DFT results

We ran PET-OMat-S (machine-learned potential) on the Bi1 Mg8(110) surface (I4/mmm) (t_film = 13.7 Å) and found that its surface energy is 0.67 J/m2. We ran HSE06 on the (001) surface of Li4IrO5 (I4/m) (7.8 Å film) (remark: doubtful: it includes the strain energy of another functional's geometry) and found that its surface energy is 0.88 J/m2.